Crystal, Case, Method, Remark, Initial-state Ge 2p binding-energy shift from the perfect crystal (mean over 2 atoms 1.9 Å from the defect's centre) [eV], Initial-state Ge 2p binding-energy shift from the perfect crystal (mean over 2 atoms 2.9 Å from the defect's centre) [eV], Initial-state Ge 2p binding-energy shift from the perfect crystal (mean over 4 atoms 3.4 Å from the defect's centre) [eV], "Initial-state Ge 2p binding-energy shift from the perfect crystal (mean over 2 atoms 3.9 Å from the defect's centre, the lower in value of 2 sorts there) [eV]", "Initial-state Ge 2p binding-energy shift from the perfect crystal (mean over 4 atoms 3.9 Å from the defect's centre, the higher in value of 2 sorts there) [eV]", Initial-state Ge 2p binding-energy shift from the perfect crystal (one atom 4.4 Å from the defect's centre) [eV]
germanium, "substitutional O dopant (O_Ge), 0 charge state, lattice parameters fixed at experimental values", DFT-r2SCAN, such values missed their lab check; one k-point can split like atoms by about 0.3 eV, 0.41, 0.21, -0.11, -0.08, 0.15, -0.02